{"formula": "substitutional ruthenium impurity at the Σ5 (310)[001] symmetric tilt grain boundary in face-centered cubic copper", "case": "ruthenium at an areal density of one atom per 0.20 nm² of interface, tensile loading normal to the interface at 0 K, no transverse strain allowed, 40-site bicrystal with a minimum width of 3.6 Å and interfaces 12 Å apart", "xc": "RPBE", "remark": "not checked against measurements", "relative difference in ideal tensile strength (segregated minus clean boundary) [%]": 10.3}
{"formula": "Cd substituting for Ti at the (11-21)[1-100] symmetric tilt grain boundary in hcp Ti", "case": "cadmium at an areal density of one atom per 0.25 nm² of interface, tensile loading normal to the interface at 0 K, no transverse strain allowed, 36-site bicrystal with a minimum width of 5.1 Å and interfaces 13 Å apart", "xc": "DFT-PBEsol", "remark": "not checked against measurements; a lower structure of the boundary may exist; the cell's two boundaries interact; the boundary hardly binds this guest, so it's unlikely to reach this coverage", "relative difference in ideal tensile strength (segregated minus clean boundary) [%]": -14.9}